compound & system & method & remark & A_iso(⁷⁵As) [MHz] & ⁷⁵As anisotropic hyperfine constant b (A∥ = a + 2b) [MHz] \\
\hline
GaAs & v_Ga-Si_Ga pair, charge 0, spin 1, about C1 symmetry, nucleus: As with 1 Si at 2.36 Å and 2 Ga at 2.46 to 2.48 Å, 3.9 Å from the atom with the most spin & HSE06 & the ground state is unsure; rough, as it's sensitive to the k-mesh; the isotropic part lacks core polarization; in a test radical the isotropic part was over 25% off the all-electron value & 57.4 & 8.20 \\